DFT results

manganese (space group #69) / PBEsol / magnetic moment per atom 0.00 μB per atom